At the PET-OMat-S (machine-learned potential) level, W$_{3}$MoO$_{12}$ (Pmm2) (remark: without LO-TO splitting) shows a highest phonon wavenumber at q = 0 (without LO–TO splitting) of 988 cm⁻¹.